{"formula": "orthorhombic CaF2N2S2SrZr2", "sg": "Pmm2, No. 25", "xc": "r2SCAN meta-GGA", "magnetic moment per atom [μB per atom]": 0.00}
{"formula": "monoclinic MgO4Y2", "sg": "P21/c, No. 14", "xc": "r2SCAN meta-GGA", "volume per atom [Å³ per atom]": 13.1}
{"formula": "trigonal CrGa2N2V3", "sg": "P3m1, No. 156", "xc": "r2SCAN meta-GGA", "heat of formation [eV/atom]": -0.76}
{"formula": "tetragonal AsMnNa", "sg": "P4/nmm, No. 129", "xc": "r2SCAN+rVV10", "elastic shear modulus [GPa]": 29, "E-modulus [GPa]": 71}
{"formula": "monoclinic As2Ba2Ni", "sg": "C2/c, No. 15", "xc": "r2SCAN meta-GGA", "computed energy gap [eV]": 0.00}
{"formula": "tetragonal Al2CoCr(110) surface", "sg": "P4/mmm, No. 123", "xc": "r2SCAN meta-GGA", "vacuum work function [eV]": 4.57}
{"formula": "monoclinic BaF6SrTi", "sg": "P2/c, No. 13", "xc": "r2SCAN+U", "heat of formation [eV/atom]": -3.87}
{"formula": "triclinic MnO6SSr", "sg": "P-1, No. 2", "xc": "r2SCAN+U", "maximum on-site magnetic moment [μ_B]": 2.61, "J_s [T]": 0.00, "magnetic energy difference ΔE = E_other − E_FM (lowest-energy other order) [meV per magnetic atom]": -6}
{"formula": "monoclinic Al2MoTe4", "sg": "C2/m, No. 12", "xc": "r2SCAN+rVV10", "volume per atom [Å³ per atom]": 31.5}
{"formula": "Ba3Gd4O9", "sg": "R32", "xc": "r2SCAN meta-GGA", "maximum altermagnetic spin splitting [eV]": 0.09, "average altermagnetic spin splitting [eV]": 0.014, "stabilization energy of the best altermagnetic state over the best non-altermagnetic state [meV per magnetic atom]": 0.2}
{"formula": "orthorhombic Fe3Nb2Ru2Sb5Ti3", "sg": "Imm2, No. 44", "xc": "DFT (PBEsol)", "mass per unit volume [g/cm³]": 8.15, "E_hull (compound itself excluded from the hull) [meV atom⁻¹]": 88, "electronic density of states at the Fermi level N(E_F) [per eV per atom]": 1.05}
{"formula": "triclinic BaCoLaO6Ru", "sg": "P-1, No. 2", "xc": "r2SCAN+U", "heat of formation [eV/atom]": -2.36}
{"formula": "trigonal SbTe4Ti", "sg": "P3, No. 143", "xc": "r2SCAN+rVV10", "remark": "the magnetic order is undecided", "maximum on-site magnetic moment [μ_B]": 0.08, "J_s [T]": 0.00, "magnitude of the spin polarisation of the Fermi-level density of states [%]": 5, "magnetic energy difference ΔE = E_other − E_FM (lowest-energy other order) [meV per magnetic atom]": 0.0}
{"formula": "monoclinic BeLu2O4", "sg": "C2/m, No. 12", "xc": "r2SCAN meta-GGA", "elastic shear modulus [GPa]": 128, "E-modulus [GPa]": 319}
{"formula": "orthorhombic BaLu2Se4(101) surface", "sg": "Pnma, No. 62", "xc": "r2SCAN meta-GGA", "surface energy σ [J/m2]": 0.69}
{"formula": "orthorhombic Gd2HfO8U", "sg": "Pmm2, No. 25", "xc": "r2SCAN meta-GGA", "maximum on-site magnetic moment [μ_B]": 6.87, "J_s [T]": 0.00, "magnetic energy difference ΔE = E_other − E_FM (lowest-energy other order) [meV per magnetic atom]": -2}
{"formula": "cubic BaF6Zr", "sg": "Fm-3m, No. 225", "xc": "r2SCAN meta-GGA", "mass per unit volume [g/cm³]": 2.89, "E_hull (compound itself excluded from the hull) [meV atom⁻¹]": 82, "cohesion energy [eV/atom]": 5.72}
{"formula": "monoclinic F6Hg2Mn", "sg": "C2/c, No. 15", "xc": "r2SCAN+U+rVV10", "mass per unit volume [g/cm³]": 7.52, "E_hull (compound itself excluded from the hull) [meV atom⁻¹]": 23}
{"formula": "monoclinic CuI6ORu2", "sg": "P2/c, No. 13", "xc": "r2SCAN+rVV10", "volume per atom [Å³ per atom]": 29.2}
{"formula": "monoclinic CuRu2Sn", "sg": "Pm, No. 6", "xc": "r2SCAN meta-GGA", "volume per atom [Å³ per atom]": 14.7}
{"formula": "cubic Cm2AgAl", "sg": "Fm-3m, No. 225", "xc": "r2SCAN meta-GGA", "maximum on-site magnetic moment [μ_B]": 7.05, "J_s [T]": 1.76, "magnitude of the spin polarisation of the Fermi-level density of states [%]": 11, "magnetic energy difference ΔE = E_other − E_FM (lowest-energy other order) [meV per magnetic atom]": 5.1}
{"formula": "monoclinic HfO6SnZr", "sg": "P21/c, No. 14", "xc": "r2SCAN+rVV10", "volume per atom [Å³ per atom]": 11.6}
{"formula": "monoclinic BaTe6WY2", "sg": "P21/m, No. 11", "xc": "r2SCAN meta-GGA", "heat of formation [eV/atom]": -1.26}
{"formula": "rhombohedral AlMn3Y2", "sg": "R-3m, No. 166", "xc": "r2SCAN meta-GGA", "volume per atom [Å³ per atom]": 20.3}
{"formula": "monoclinic B29Ba5O4", "sg": "C2, No. 5", "xc": "r2SCAN meta-GGA", "K_0 [GPa]": 150}
{"formula": "triclinic Fe3O12Si4", "sg": "P-1, No. 2", "xc": "r2SCAN+U", "volume per atom [Å³ per atom]": 12.2}
{"formula": "tetragonal AsLiMn", "sg": "P4/nmm, No. 129", "xc": "r2SCANh", "magnetic moment per atom [μB per atom]": 0.00}
{"formula": "NiAu2ZrO4", "sg": "Pm", "xc": "r2SCAN+U", "remark": "the magnetic order is undecided", "maximum on-site magnetic moment [μ_B]": 1.63, "J_s [T]": 0.16, "magnitude of the spin polarisation of the Fermi-level density of states [%]": 36, "magnetic energy difference ΔE = E_other − E_FM (lowest-energy other order) [meV per magnetic atom]": 0.0}
{"formula": "TmScS3", "sg": "R3c", "xc": "r2SCAN meta-GGA", "heat of formation [eV/atom]": -2.27}
{"formula": "hexagonal Co3SiTi2", "sg": "P63/mmc, No. 194", "xc": "r2SCAN meta-GGA", "volume per atom [Å³ per atom]": 12.1}
{"formula": "trigonal AuGeNbO5", "sg": "P-3, No. 147", "xc": "r2SCAN meta-GGA", "heat of formation [eV/atom]": -1.87}
{"formula": "RbLi3TiS4", "sg": "P-43m", "xc": "DD-r2SCANH with spin-orbit coupling", "computed energy gap [eV]": 5.35}